Q: What does r2SCAN+rVV10 give for monolayer H-MoTe2 on a polar monolayer of α-In2Se3-type Ga2S3 (1×1 on 1×1 cells, the polar layer strained to fit, the polar layer's dipole towards H-MoTe2, which lies on its fourfold side) (remark: not checked against measurements)?
A: The interlayer binding energy E_b is 18.64 meV/Å², the spacing of the atomic planes bounding the van der Waals gap is 3.390 Å, the electrostatic potential jump across the slab, top minus bottom vacuum is 1.601 V and the electron transfer from the polar layer to H-MoTe2 is 0.23 ×10¹² cm⁻².

Task: estimate the LDA result for an antiparallel-stacked PtS2 bilayer (interlayer sliding, AbC AcB → AbC BaC) (registry given bottom first, anions in caps) (remark: not checked against measurements; the LDA lacks long-range dispersion).
Answer: interlayer binding energy E_b 14.61 meV/Å²

Q: What does LDA give for a 5-layer stack of BN in Ab Bc Cb Bc Ab stacking (sites lettered from the bottom, anions in capitals) (remark: not checked against measurements; the LDA lacks long-range dispersion)?
A: The E_b per interface is 10.14 meV/Å².

Q: What does LDA give for a 5-layer stack of WSe2 in AbA BcB CaC AcA CbC stacking (registry given bottom first, anions in caps) (remark: not checked against measurements; the LDA lacks long-range dispersion)?
A: The E_b per interface is 12.69 meV/Å².

Task: estimate the LDA result for a 3-layer stack of InSe in AbbA CaaC AbbA stacking (registry given bottom first, anions in caps) (remark: not checked against measurements; the LDA lacks long-range dispersion).
Answer: E_b per interface 10.24 meV/Å²

Q: What does r2SCAN+rVV10 give for multilayer MoS2 (layers: 5, stacking: AbA BcB AbA CaC AbA) (registry given bottom first, anions in caps) (remark: not checked against measurements)?
A: The E_b per interface is 22.13 meV/Å².

Task: estimate the optB86b-vdW result for monolayer MoS2 supported by a polar CuInP2S6 monolayer (2×2 on 1×1, polar layer lattice-matched by strain and polarized toward MoS2, contact on its copper side) (remark: not checked against measurements).
Answer: interlayer binding energy E_b 21.00 meV/Å², spacing of the atomic planes bounding the van der Waals gap 3.240 Å and electrostatic potential jump across the slab, top minus bottom vacuum 0.369 V

Q: What does LDA give for a bilayer of PtSSe (S-Pt-Se from the bottom) on H-MoTe2 sliding from AbA BaC to AbA CbA stacking (sites labeled bottom to top, uppercase for anions and lowercase for cations, strained to the same lattice parameter) (remark: not checked against measurements; the LDA lacks long-range dispersion)?
A: The interlayer binding energy (in AbA CbA stacking) is 15.16 meV/Å².

Task: estimate the rev-vdW-DF2 result for a parallel bilayer of SnS2 sliding from AbC AbC to AbC BcA stacking (registry given bottom first, anions in caps) (remark: not checked against measurements; sensitive to the choice of valence shells).
Answer: interlayer binding energy (in AbC AbC stacking) 17.22 meV/Å², sliding barrier (out of AbC AbC stacking) 26.06 meV per unit cell, sliding barrier per area (out of AbC AbC stacking) 2.227 meV/Å², sliding barrier (out of AbC BcA stacking) 9.99 meV per unit cell and peak interlayer shear stress (out of AbC AbC stacking) 467 MPa

Q: What does LDA give for 5L-MoSe2 in the AbA-BcB-AbA-BcB-AbA configuration (registry given bottom first, anions in caps) (remark: not checked against measurements; the LDA lacks long-range dispersion)?
A: The E_b per interface is 12.86 meV/Å².

Task: estimate the rev-vdW-DF2 result for an antiparallel-stacked HfS2 bilayer (interlayer sliding, AbC AcB → AbC BaC) (-2% equibiaxial strain, bottom-up stacking notation, uppercase anions) (remark: not checked against measurements; sensitive to the choice of valence shells).
Answer: interlayer binding energy E_b 18.72 meV/Å², barrier height along the sliding path 11.22 meV per unit cell, lateral sliding barrier divided by the in-plane cell area 1.031 meV/Å² and maximum lateral force per unit area during interlayer sliding 253 MPa

Task: estimate the LDA result for a 5-layer stack of WS2 in AbA BcB CbC AcA CaC stacking (registry given bottom first, anions in caps) (remark: not checked against measurements; the LDA lacks long-range dispersion).
Answer: E_b per interface 12.39 meV/Å²

Q: What does optB86b-vdW give for a bilayer of H-WSTe (Te-W-S from the bottom) on WSe2 sliding from AbA BcB to AbA CaC stacking (sites labeled bottom to top, uppercase for anions and lowercase for cations, strained to the same lattice parameter) (remark: not checked against measurements; sensitive to the choice of valence shells)?
A: The layer-layer binding energy in the AbA CaC registry is 25.27 meV/Å², the barrier to in-plane interlayer translation out of AbA CaC stacking is 19.20 meV per unit cell, the interlayer sliding barrier per unit area starting from the AbA CaC configuration is 2.011 meV/Å², the sliding barrier (out of AbA BcB stacking) is 11.48 meV per unit cell and the peak interlayer shear stress on sliding from AbA CaC stacking is 501 MPa.

Q: What does LDA give for an antiparallel bilayer of GaS on H-MoTe2 sliding from AbA BaaB to AbA CbbC stacking (sites labeled bottom to top, uppercase for anions and lowercase for cations, strained to the same lattice parameter) (remark: not checked against measurements; the LDA lacks long-range dispersion)?
A: The interlayer binding energy (in AbA BaaB stacking) is 10.86 meV/Å².

Q: What does rev-vdW-DF2 give for a parallel bilayer of CdI2-type ZnCl2 on H-MoTe2 sliding from AbA BcA to AbA CaB stacking (sites labeled bottom to top, uppercase for anions and lowercase for cations, strained to the same lattice parameter) (remark: not checked against measurements; sensitive to the choice of valence shells)?
A: The interlayer binding energy (in AbA BcA stacking) is 16.13 meV/Å², the sliding barrier (out of AbA BcA stacking) is 16.05 meV per unit cell, the sliding barrier per area (out of AbA BcA stacking) is 1.486 meV/Å², the barrier to in-plane interlayer translation out of AbA CaB stacking is 5.22 meV per unit cell and the peak interlayer shear stress (out of AbA BcA stacking) is 313 MPa.

Q: What does r2SCAN+rVV10 give for a bilayer of H-MoSTe (S-Mo-Te from the bottom) on WSe2 sliding from AbA BcB to AbA CaC stacking (sites labeled bottom to top, uppercase for anions and lowercase for cations, strained to the same lattice parameter) (remark: not checked against measurements)?
A: The interlayer binding energy (in AbA BcB stacking) is 22.34 meV/Å², the sliding barrier (out of AbA BcB stacking) is 20.49 meV per unit cell, the sliding barrier per area (out of AbA BcB stacking) is 2.140 meV/Å², the barrier to in-plane interlayer translation out of AbA CaC stacking is 12.71 meV per unit cell and the peak interlayer shear stress (out of AbA BcB stacking) is 533 MPa.